When the orthorhombic cadmium diphosphide (100)/orthorhombic zinc monoarsenide (100) interface is calculated with r2SCAN+rVV10, the work of separation per unit area is 0.941 J/m², the shortest interatomic distance across the interface is 2.38 angstrom and the interface dipole is -1.24 eV.
We ran r2SCAN+rVV10 on the orthorhombic perovskite sodium magnesium fluoride (101)/cubic SrN<sub>2</sub>O<sub>6</sub>(100) interface and found that its work of separation per unit area is 0.636 J/m², its shortest interatomic distance across the interface is 2.12 angstrom and its interface dipole is -0.794 eV.
When Fd-3m La2Zr2O7(110) on P21/m PbTi3O7(100) is calculated with r2SCAN+rVV10, the work of separation per unit area is 1.33 J/m², the shortest interatomic distance across the interface is 1.86 angstrom and the interface dipole is -0.285 eV.
When the B1 lithium fluoride (100)/orthorhombic PbBi<sub>2</sub>S<sub>4</sub>(001) interface is calculated with r2SCAN+rVV10, the work of separation per unit area is 0.213 J/m², the shortest interatomic distance across the interface is 2.69 angstrom and the interface dipole is -0.434 eV.
We ran r2SCAN+rVV10 on the tetragonal bismuth oxychloride (001)/rhombohedral LaCuO<sub>2</sub>(01-12) interface and found that its work of separation per unit area is 0.500 J/m², its shortest interatomic distance across the interface is 2.64 angstrom and its interface dipole is 0.852 eV.
When the cubic indium phosphide (110)/antiferroelectric lead zirconate (100) interface, fit 2 is calculated with r2SCAN+rVV10, the work of separation per unit area is 0.677 J/m², the shortest interatomic distance across the interface is 2.20 angstrom and the interface dipole is 0.642 eV.
We ran r2SCAN+rVV10 on the full-Heusler Co<sub>2</sub>FeAl(100)/cubic lithium chloride (100) interface (remark: this method failed a lab check: work of separation) and found that its work of separation per unit area is 0.489 J/m².
We ran r2SCAN+rVV10 on P63mc AlN(11-20) on Pnnm RuAs2(010) and found that its work of separation per unit area is 1.36 J/m², its shortest interatomic distance across the interface is 1.94 angstrom and its interface dipole is -0.856 eV.